{"compound": "FeIn2S4", "space_group": "I-42m", "method": "PBEsol+DMFT", "largest lasting moment of a d shell in the paramagnet [μB]": 3.319, "largest instantaneous moment of a d shell [μB]": 3.398}
{"compound": "Mo3VSe8", "space_group": "P-6m2", "system": "neutral Mo vacancy (site 1 of 2), 36-atom cell", "method": "PBEsol+DMFT", "largest lasting moment of a d shell in the paramagnet [μB]": 0.589, "largest instantaneous moment of a d shell [μB]": 1.878}
{"compound": "NbMnRuIr", "space_group": "F-43m", "method": "PBEsol+DMFT", "largest lasting moment of a d shell in the paramagnet [μB]": 3.898, "largest instantaneous moment of a d shell [μB]": 4.006}
{"compound": "Ta2CrS6", "space_group": "C2/m, #12", "system": "V_S⁰ defect (next to 1 Cr and 2 Ta), supercell size: 36 atoms", "method": "PBEsol+DMFT", "largest lasting moment of a d shell in the paramagnet [μB]": 2.871, "largest instantaneous moment of a d shell [μB]": 3.156}
{"compound": "Hf2Ir2Co2InGa", "space_group": "P-4m2, #115", "system": "Pb_In defect, on 1 of 4 sublattice sites", "method": "PBEsol+DMFT", "largest lasting moment of a d shell in the paramagnet [μB]": 0.859, "largest instantaneous moment of a d shell [μB]": 1.565}
{"compound": "PdAgO2", "space_group": "P2/m", "system": "(001) surface, 14.0 Å film", "method": "PBEsol+DMFT", "largest lasting moment of a d shell in the paramagnet [μB]": 0.510, "largest instantaneous moment of a d shell [μB]": 1.176, "mass enhancement of the quasiparticles": 1.619}
{"compound": "TiS2", "space_group": "I41/amd", "system": "In substituting for Ti, 1 in 8", "method": "PBEsol+DMFT", "largest lasting moment of a d shell in the paramagnet [μB]": 0.051, "largest instantaneous moment of a d shell [μB]": 1.443}
{"compound": "Fe3Ge2", "space_group": "R-3m, #166", "system": "(10-11) surface, 8.3 Å slab", "method": "PBEsol+DMFT", "largest lasting moment of a d shell in the paramagnet [μB]": 2.081, "largest instantaneous moment of a d shell [μB]": 2.460}
{"compound": "CrNi7", "space_group": "Fm-3m, #225", "system": "Co_Ni defect (next to 12 Ni), on 1 of 28 sublattice sites", "method": "PBEsol+DMFT", "largest lasting moment of a d shell in the paramagnet [μB]": 3.037, "largest instantaneous moment of a d shell [μB]": 3.428}
{"compound": "Ti3AlO", "space_group": "Cmcm, #63", "method": "PBEsol+DMFT", "largest lasting moment of a d shell in the paramagnet [μB]": 0.175, "largest instantaneous moment of a d shell [μB]": 1.631, "mass enhancement of the quasiparticles": 1.245}
{"compound": "MgCo6P4", "space_group": "P-6m2, #187", "method": "PBEsol+DMFT", "largest lasting moment of a d shell in the paramagnet [μB]": 0.170, "largest instantaneous moment of a d shell [μB]": 1.369}
{"compound": "VTe3", "space_group": "P2_1/m, #11", "method": "PBEsol+DMFT", "largest lasting moment of a d shell in the paramagnet [μB]": 0.854, "largest instantaneous moment of a d shell [μB]": 2.063, "mass enhancement of the quasiparticles": 1.951}